Computed values

crystal & symmetry & system & method & remark & result \\
\hline
monoclinic Sr$_2$IrInO$_6$ & C2/m & neutral vacant strontium site, 30-atom simulation cell & mBEEF & - & near-Fermi-level density of states (DOS, window half-width ≈ 0.4 eV) 0.404 states/eV per atom; degree of spin polarisation around E$_F$ -39.22 %; net magnetic moment of the simulation cell (spin only) 5.878 μ_B; largest on-site spin moment 1.349 μ_B \\
monoclinic InGaNAs & Cm & neutral antisite gallium on the indium sublattice (next to 1 As and 3 N), 32-atom simulation cell & HSE06 hybrid DFT & - & near-Fermi-level density of states (DOS, window half-width ≈ 0.4 eV) 0.080 states/eV per atom \\
cubic Pt$_7$Cu & Fm$\bar{3}$m & rhodium replacing copper, 1/4 substitution & N12 & doubtful & near-Fermi-level density of states (DOS, window half-width ≈ 0.4 eV) 1.326 states/eV per atom \\
trigonal SrCa$_3$Zn$_8$ & P3m1 & neutral antisite strontium on the calcium sublattice (next to 3 Ca, 1 Sr and 12 Zn), 36-atom simulation cell & DFT-LDA & - & near-Fermi-level density of states (DOS, window half-width ≈ 0.4 eV) 0.472 states/eV per atom \\
Zr2AuAl2 & C2/m & Ag substituting for Au, 1 in 6 & OFR2 & - & near-Fermi-level density of states (DOS, window half-width ≈ 0.4 eV) 0.621 states/eV per atom \\
orthorhombic SrCu$_2$O$_3$ & Pmmn & - & DFT (PBEsol) & - & near-Fermi-level density of states (DOS, window half-width ≈ 0.4 eV) 0.303 states/eV per atom \\
trigonal Cu$_2$Al$_3$ & P$\bar{3}$m1 & scandium replacing copper, 1/18 substitution & r2SCAN meta-GGA & - & near-Fermi-level density of states (DOS, window half-width ≈ 0.4 eV) 0.304 states/eV per atom \\
tetragonal Ta$_5$WSn$_2$ & P$\bar{4}$m2 & - & vdW-DF-cx & - & near-Fermi-level density of states (DOS, window half-width ≈ 0.4 eV) 0.886 states/eV per atom \\